orthorhombic ordered GaAs0.5Sb0.5 [Pmn2_1, orthorhombic], (100) surface, 10.4 Å film by hybrid DFT (HSE06) => mean nearest-neighbor separation 2.500 Å, film thickness (nucleus to nucleus) 9.139 Å, shortest interatomic distance d_min 2.425 Å
hexagonal Hf4AlC2Se [P-6m2, hexagonal], (11-20) surface, 6.6 Å film by DFT (r2SCAN) => mean nearest-neighbor separation 2.305 Å, film thickness (nucleus to nucleus) 5.944 Å, shortest interatomic distance d_min 2.150 Å
tetragonal Co3Pt [I4/mmm, tetragonal], (100) surface, 7.2 Å film by DFT-PBEsol => mean nearest-neighbor separation 2.446 Å, film thickness (nucleus to nucleus) 5.549 Å, shortest interatomic distance d_min 2.384 Å
Mn2Ga2Ge [P-3m1], (10-10) surface, 10.6 Å film by DFT-PBEsol => mean nearest-neighbor separation 2.431 Å, film thickness (nucleus to nucleus) 9.330 Å, shortest interatomic distance d_min 2.394 Å
tetragonal Pd5Au2Sb [I4/mmm, tetragonal], (100) surface, 6.1 Å film by DFT (r2SCAN) => mean nearest-neighbor separation 2.727 Å, film thickness (nucleus to nucleus) 4.226 Å, shortest interatomic distance d_min 2.684 Å
tetragonal Sr2ZrTiO6 [I4/m, tetragonal], (100) surface, 11.2 Å film by DFT (r2SCAN) => mean nearest-neighbor separation 2.054 Å, film thickness (nucleus to nucleus) 10.49 Å, shortest interatomic distance d_min 1.768 Å
orthorhombic BaRhIn2 [Cmcm, orthorhombic], (001) surface, 8.0 Å film by DFT (r2SCAN) => mean nearest-neighbor separation 2.775 Å, film thickness (nucleus to nucleus) 6.811 Å, shortest interatomic distance d_min 2.682 Å
rhombohedral W4C3 [R-3m, rhombohedral], (11-20) surface, 6.0 Å film by DFT (r2SCAN) => mean nearest-neighbor separation 2.054 Å, film thickness (nucleus to nucleus) 4.849 Å, shortest interatomic distance d_min 2.002 Å